Simulation summary

RbAsBr4 (#63) | r2SCAN+rVV10 | electron effective mass along a 0.054 mₑ | electron m* (∥ c) 2.0 mₑ | effective mass of electrons along the crystallographic b axis 18 mₑ
TlGdW2O8 (#164) | r2SCAN shifted to the HSE06 gap | direct absorption edge (α = 1 μm⁻¹) 5.87 eV | theoretical onset–gap separation (E_onset − E_gap) 0.17 eV | direct absorption edge (α = 10 μm⁻¹) 6.10 eV | direct contribution to the absorption coefficient at 589 nm 0.00 per μm | ideal PCE at 0.5 μm absorber thickness (direct transitions only) 0.0 %